We ran ωB97X-D3(BJ) on the gas-phase reaction Rh(NH2)3F3 + NH3 → Rh(NH2)4F2 + HF (remark: spin-contaminated) and found that its Rh-N distance (new bond in the first product) is 2.03 Å, its Rh-N Mayer bond order (new bond in the first product) is 0.62 and its Hirshfeld charge on the Rh in the first product is 0.66 e.

When the gas-phase protolysis Rh(MeCp)(chd) + N2H4 → Rh(NH2NH)(chd) + MeCpH (MeCpH: 1-methylcyclopentadiene, chd: 1,3-cyclohexadiene) is calculated with ωB97X-D3(BJ), the Rh-N distance (new bond in the first product) is 1.99 Å, the Rh-N Mayer bond order (new bond in the first product) is 1.22, the Hirshfeld charge on the Rh in the first product is 0.24 e, the H-C distance (new bond in the second product) is 1.11 Å and the H-C Mayer bond order (new bond in the second product) is 0.92.